Calculated properties

amorphous InGaZnO$_{4}$ with a low mass density of 4.75 g cm⁻³, O atom (bonded to 1 In and 2 Zn; 3.51 Å from the defect) at an O vacancy (charge +2; the missing O was bonded to 2 In and 1 Zn; nearest metals Zn at 2.4 Å, Zn at 2.8 Å, In at 2.9 Å, Ga at 3.9 Å and Zn at 4.0 Å); LAK on r2SCAN geometries (remark: such values missed their lab check; a learned potential made the glass; includes a lasting rearrangement of the glass); ¹⁷O quadrupole coupling constant (C_Q) 4.31 MHz